Simulation summary

* SnPtO₄ (Cmmm, no. 65): HSE06 calculated VBM–CBM gap 1.49 eV